## AlScO3 (space group R32)
SevenNet-l3i5 (machine-learned potential) results
formation energy per atom: -3.19 eV atom⁻¹

## CdPbSSe (space group R3m)
HSE06@PBE results
calculated smallest direct gap: 1.410 eV

## 211 MAX phase Zr2AlC, V_{C}^0, supercell size: 32 atoms, reference: pure elements
r2SCAN meta-GGA results
formation energy: 3.22 eV

## L12 Fe3Ga(111), 8.3-Å-thick slab
WC results
near-Fermi-level density of states (DOS, window half-width ≈ 0.2 eV): 0.995 states/eV per atom
spin polarization P close to the Fermi level: -28.01 %
largest atomic spin magnetic moment: 2.426 Bohr magnetons

## In4Ga12Te4SbSe11 (space group P3m1)
DFT-LDA results
remark: doubtful: the moment doesn't fit the electron count, so bands are partly filled on this k-mesh
largest atomic spin magnetic moment: 0.086 Bohr magnetons

## IrPt2Al4 (space group Cm)
DFT (PBE) results
mass per unit volume: 9.279 g/cm³
nearest-neighbor distance averaged over all atoms: 2.511 Å
lattice parameter along the a axis: 11.62 Å
cell parameter along the b axis: 3.997 Å
c lattice constant: 5.590 Å
conventional unit cell angle β: 107.9 deg

## ThNi2 (space group Fd-3m), Pt_{Ni}, substituted fraction x = 1/16
PET-OMat-S (machine-learned potential) results
ΔE_sub: -1.16 eV

## CoNiTi2O6 (space group R3), V_{Ti}^0 (site 2 of 2), calculated in a cell of 40 atoms
PW91 results
remark: not the ground state
cell spin magnetic moment: 20 Bohr magnetons
largest atomic spin magnetic moment: 2.753 Bohr magnetons

## gallium monoselenide (space group P63/mmc)
MS2 results
remark: doubtful
mean Fermi velocity ⟨vF⟩: 6.876 10⁵ m/s

## GaB2As3 (space group Imm2)
DFT (PBE) results
volume: 16.8 Å^3/atom

## δ1-molybdenum mononitride(11-20), 5.7-Å-thick slab
DFT (PBEsol) results
work function φ: 4.41 eV
experimental value: MoN (phase not stated): work function 5.33 eV (capacitor top electrode material)

## monoclinic hafnium(IV) oxide(001) (space group P21/c), 5.2-Å-thick slab
PW91 results
remark: doubtful: it includes the strain energy of another functional's geometry
γ_surf: 1.26 J/m^2

## Si2CGe (space group Pmn21), (100) surface, 5.2 Å film
WC results
remark: doubtful: it includes the strain energy of another functional's geometry
γ_surf: 1.44 J/m^2

## MgCdZnTe3 (space group P63mc)
DFT (PBEsol) results
lowest ω_opt(Γ) (< 0 if imaginary): 12.94 cm^-1

## aluminium arsenide, (001) surface slab, approximately 8 Å thick
DFT-LDA results
work function φ: 4.80 eV

## ordered Al0.625Ga0.375N (space group Cm)
r2SCAN meta-GGA results
remark: doubtful: it includes the strain energy of another functional's geometry
enthalpy of mixing ΔH_mix from the P63mc end members GaN and AlN: 3.612 meV per atom

## LiNbO3-type ZnTiO3 (space group R3c), Al substituting for Zn, 25% Al
DFT (PBEsol) results
lattice parameter along the a axis: 5.036 Å
c lattice constant: 13.71 Å
average distance from the dopant site to its 6 nearest neighbors: 1.934 Å
volume change per atom: -1.546 %

## MnGe (space group P213)
DFT (PBE) results
magnetization M: 1.00 Bohr magnetons per atom
experimental value: saturation moment per atom 0.95 μB (B20, in a saturating field, 5 K, approximate; field-induced technical saturation above about 13 T, helimagnet, magnetization curves)

## zinc gallium sulfide, Al_{Zn} in a sheet, substituted fraction x = 1/4
r2SCAN+D4 results
remark: doubtful: it includes the strain energy of another functional's geometry
ΔE_sub: -0.27 eV

## ordered InSb0.75As0.25 (space group P-43m)
MACE-MPA-0 (machine-learned potential) results
isotropic shear modulus μ (Hill approximation): 17.79 GPa
E_VRH: 46.91 GPa
elastic constant C11: 56.29 GPa
elastic constant C12: 36.36 GPa
elastic constant C44: 26.23 GPa
Poisson's ratio (Hill): 0.318

## manganese thiophosphate (space group C2/m), free-standing 2D crystal, 2 monolayers
rev-vdW-DF2 results
remark: not the ground state
nearest-neighbor distance averaged over all atoms: 2.155 Å
thickness excluding van der Waals radii: 9.673 Å
average layer spacing d_avg: 6.431 Å

## C15 CaAl2, N_{i}^0, calculated in a cell of 24 atoms
r2SCAN meta-GGA results
near-Fermi-level density of states (DOS, window half-width ≈ 0.4 eV): 0.413 states/eV per atom

## In3P2Sb(100) (space group I-4m2), 6.6-Å-thick slab
DFT (PBE) results
γ_surf: 0.49 J/m^2

## Sb2SeTe2, Sb_{Se}^0 in a sheet, calculated in a cell of 35 atoms
DFT (PBE) results
remark: doubtful: the moment doesn't fit the electron count, so bands are partly filled on this k-mesh
cell spin magnetic moment: 0.709 Bohr magnetons
largest atomic spin magnetic moment: 0.035 Bohr magnetons

## Hf6NiSb2 (space group P-62m), Bi substituting for Sb, 16.7% Bi
r2SCAN meta-GGA results
near-Fermi-level density of states (DOS, window half-width ≈ 0.4 eV): 0.562 states/eV per atom

## ordered ZnS0.6Se0.4 (space group I-4m2), Al_{Zn} (next to 4 S), substituted fraction x = 1/25
r2SCAN+D3(BJ)-ATM results
remark: doubtful: it includes the strain energy of another functional's geometry
ΔE_sub: 1.20 eV

## Al4HfZrC5 (space group R3m), Hf_{Al}^0 (site 2 of 4), supercell size: 33 atoms, reference: pure elements
SevenNet-0 (machine-learned potential) results
formation energy: -0.69 eV

## InAlSb2 (space group P-4m2), Sn substituting for Sb, 1 in 16
r2SCAN meta-GGA results
lattice parameter along the a axis: 4.493 Å
c lattice constant: 6.386 Å
average distance from the dopant site to its 4 nearest neighbors: 2.719 Å
volume change per atom: 0.042 %

## Ge2Si (space group P21/m), P_{Si}, substituted fraction x = 1/8
r2SCAN meta-GGA results
remark: doubtful: it includes the strain energy of another functional's geometry
ΔE_sub: 0.37 eV

## K3AuGe4 (space group Pmmn), V_{Au}^0, calculated in a cell of 32 atoms
r2SCAN meta-GGA results
average outward displacement of the defect's nearest neighbors: 0.009 Å
largest host-atom relaxation distance: 0.211 Å

## FeCo2Pt (space group Pmmm), Fe_{Pt}^0, supercell size: 32 atoms, reference: pure elements
DFT (PBEsol) results
formation energy: 0.37 eV

## AuCu3-type LuGa3(111), 7.3-Å-thick slab
DFT (PBE) results
nearest-neighbor distance averaged over all atoms: 2.898 Å
separation of the film's two opposite outermost atomic planes: 5.115 Å
minimum interatomic distance: 2.848 Å